Simulation summary

| formula | space group | method | smallest commensurate supercell area on Si(111) with at most 2% strain [Å²] | misfit strain for the best simple lattice match to Si(111) [%] |
|---|---|---|---|---|
| orthorhombic manganese aluminum | Pnma | DFT (r2SCAN) | 193 | 7.4 |